Crystal	Functional	Energy from the start [eV]
Si: silicon with 1 C and 1 Si added, in charge state +2, structure 22f941	r²SCAN	0.04
GaAs: GaAs with 1 Te added and 3 As removed, in charge state −1, structure ff48ef	PBEsol	-1.14
In2O3: In2O3 with 3 O and 1 H added, in charge state −1, structure b05f86	r²SCAN	-0.26
Al2O3: α-Al2O3 with 1 F and 2 O added, in charge state −1, structure 366182	PBEsol	-0.87
GaN: GaN with 1 C and 1 O added, and 1 N removed, in charge state +2, structure 13cebb	PBEsol	2.03
SiC: 4H-SiC with 3 C added, in charge state +1, structure 603c70	PBEsol	-5.03
HfO2: polar orthorhombic HfO2 with 1 Al added, and 1 Hf and 2 O removed, in charge state +1, structure d3f527	PBEsol	-0.22
WS2: monolayer WS2 with 4 O added and 1 S removed, structure 516f86	r²SCAN	-5.62
SiO2: α-quartz with 1 O and 1 P added, and 1 Si removed, in charge state +1, structure bba0a6	PBEsol	-0.23
InP: InP with 3 P removed, in charge state +1, structure 7316fd	r²SCAN	-0.26
ZrO2: monoclinic ZrO2 with 1 C and 2 Si added, and 2 Zr removed, structure bc2750	PBEsol	-0.93
C: diamond with 1 B and 1 S added, and 4 C removed, structure e72535	PBEsol	-0.96
BN: monolayer hexagonal BN with 1 B, 1 F and 1 O added, and 2 N removed, structure d7e28b	PBEsol	-0.36
Ru: the Ru(0001) surface with 1 N, 1 O, 1 Ru and 1 H added, structure 1d8caa	r²SCAN	-1.51
AlN: AlN with 1 Ge, 1 O and 1 H added, and 1 Al and 2 N removed, structure 708ad9	PBEsol	-1.14
WSe2: monolayer WSe2 with 2 Nb added, and 1 Se and 2 W removed, structure d4ef4f	PBEsol	-3.74
MoS2: monolayer MoS2 with 4 O added, structure 834bca	PBEsol	-0.65
TiN: the TiN(001) surface with 1 N, 1 Si and 1 Ti added, structure de82ad	PBEsol	3.08
MgO: MgO with 1 B, 1 O and 2 H added, and 2 Mg removed, in charge state −1, structure e1a1c7	r²SCAN	-0.97